First-principles data

hexagonal La₂O₃, vacancy–Zr defect pair (Vac_O–Zr_La), charge -2, spin 3/2, on the O site with 4 La at a mean 2.39 Å, about C3v symmetry, nucleus: La with 7 O at 2.39 to 2.79 Å, 3.87 Å from the atom with the most spin, mean of 3 alike
functional: DD-PBE0 on HSE06 geometries
remark: hardly checked against measurements for such a metal; the orbital term is left out, and may be large; the isotropic part lacks core polarization
isotropic part of the ¹³⁹La hyperfine tensor: 1.32 MHz
anisotropic ¹³⁹La hyperfine coupling constant b (A∥ = a + 2b): 0.67 MHz

HfSiO₄ in I4₁/amd, no. 141, vacancy–La defect pair (Vac_O–La_Hf), charge -2, spin 1/2, about Cs symmetry, nucleus: La with 7 O at 2.32 to 2.62 Å, part of the defect, 3.41 Å from the atom with the most spin
functional: HSE
remark: hardly checked against measurements for such a metal; the isotropic part lacks core polarization
isotropic part of the ¹³⁹La hyperfine tensor: -35.8 MHz
anisotropic ¹³⁹La hyperfine coupling constant b (A∥ = a + 2b): -10.1 MHz